First-principles data

According to Eliashberg theory (on r2SCAN's linear response, with PBEsol's spin-orbit correction), C2 Ta1 Zr2 in C2/c has a product λ⟨ω²⟩ of EPC constant and mean square phonon frequency in r2SCAN, with any SOC correction of 656 meV² and a logarithmically averaged phonon energy ħω_log of 30.0 meV.
At the DFT (r2SCAN) level, the (221) surface of ScPd in Pm-3m shows a surface energy σ of 1.45 J m⁻².
According to DFT (r2SCAN), Ag1 As1 In2 Te2 in I-4m2 has a mean free path above which phonons carry half of the heat at 300 K (Boltzmann transport, r²SCAN) of 37.9 nm and a 4ph scattering rate Γ_4ph normalised by the total rate for heat-carrying modes at 300 K (BTE with r2SCAN force constants) of 26.4 %.
At the anisotropic Eliashberg theory in r2SCAN level, Pt7CdSi2 in I4/mmm shows a Tc within anisotropic Migdal-Eliashberg theory at the r2SCAN level of 0.0 K.
According to DFT (r2SCAN), the dolomite-type MgSn(BO3)2 (10-14) surface has a surface energy σ of 1.06 J m⁻².
According to r2SCAN+rVV10, the As1 Cu1 S1 Si1 (0001) surface in R3m (remark: may be polar) has a surface energy σ of 0.60 J m⁻².
According to DFT (r2SCAN), the Al1 Pb2 Zr5 (101) surface in I4/mcm has a surface energy σ of 1.57 J m⁻².
According to r2SCAN+rVV10, Ag1 Ga1 Mg1 Se3 in Cc has a volume per atom of 25.0 Å³/atom.
According to DFT (r2SCAN), europium thioaluminate in Cccm has a mean free path above which phonons carry half of the heat at 300 K (Boltzmann transport, r²SCAN) of 16.2 nm and a 4ph scattering rate Γ_4ph normalised by the total rate for heat-carrying modes at 300 K (BTE with r2SCAN force constants) of 8.0 %.
According to DFT (r2SCAN), the Pd2 Si1 Tm1 (211) surface in Pnma has a vacuum work function of 4.14 eV.
At the DFT (r2SCAN) level, Ag2 Cu1 Sb1 Te4 in I-42m shows an elastic shear modulus of 13 GPa and a Young's modulus of 35 GPa.
According to Eliashberg theory (on r2SCAN's linear response, with PBEsol's spin-orbit correction), Sn2 Te3 in P-3m1 has a clean-limit coherence length (r2SCAN, with any SOC correction) of 187 nm, a product λ⟨ω²⟩ of EPC constant and mean square phonon frequency in r2SCAN, with any SOC correction of 56 meV² and a r2SCAN logarithmically averaged phonon energy ħω_log, with the spin-orbit coupling correction if any of 6.9 meV.
At the DFT (r2SCAN) level, Sc5Se6 in C2/m shows a D_calc of 4.82 g/cm³, an energy above the convex hull of competing phases of 21 meV/atom, an atomisation energy per atom of 5.13 eV/atom and a D(E_F) of 0.38 per eV per atom.
At the MPB, on r2SCAN with the gap of HSE06 level, Cu1 S3 Sc1 Sr1 in Cmcm shows a minimum waveguide pitch (two guides, λ = 1310 nm) of 1305 nm.
At the DFT (r2SCAN) level, the Co4 Fe1 (100) surface in I4/m shows a vacuum work function of 4.31 eV.
At the r2SCANh level, As1 Ca4 Cl5 in Cmmm shows a volume per atom of 27.7 Å³/atom.
According to DFT (r2SCAN), the C1 Ni1 Y1 (102) surface in P4_2/mmc (spin-restricted) has a vacuum work function of 3.62 eV.
According to DFT (r2SCAN), La1 O4 Y1 in Cm has an enthalpy of formation of -3.15 eV/atom.
At the r2SCAN+U level, B1 F5 Ni1 in C2/c shows an enthalpy of formation of -2.72 eV/atom.
According to DFT (r2SCAN), In2 Mg5 in Ibam has a mean interband contribution to Im ε between 800 and 2500 nm of 44.5, a mean absorption cross section per unit volume of a small sphere in water at wavelengths from 700 to 1350 nm of 2.2 μm² per μm³ and a mean absorption cross section per unit volume of a small sphere in water at wavelengths from 400 to 700 nm of 7.2 μm² per μm³.
At the DFT (r2SCAN) level, the Mg5 Ru1 (10-1) surface in C2/m shows a vacuum work function of 3.16 eV.
According to DFT (r2SCAN), Fe3 Ga1 Ta2 in P6_3/mmc has a largest site-resolved magnetic moment of 2.23 μ_B, a magnetisation μ_0M of 0.00 T, an absolute spin polarisation at the Fermi level of 0.00 % and an energy by which FM order is favored over the best competing order of -21 meV per magnetic atom.
At the Boltzmann equation in r2SCAN level, Bi1 In1 Te1 in Pnma shows a r2SCAN BTE coherent share of κ_lat at 300 K of 1.82 %, an anisotropy factor κ_lat(max)/κ_lat(min) at T = 300 K from the BTE with the r2SCAN meta-GGA of 4.71, a κ_lat along the lowest-conductivity axis (T = 300 K, BTE, r²SCAN) of 0.93 W/(m·K), a mean relative spectral width of the phonon modes at 300 K from Boltzmann transport theory at the r²SCAN level of 1.00 % and an isotropic average of the lattice thermal conductivity at 300 K at the r2SCAN level of 2.3 W/(m·K).
According to hybrid DFT (HSE06), Cd2 Cu1 Ga1 S4 in I-42m has a calculated bandgap energy of 1.91 eV.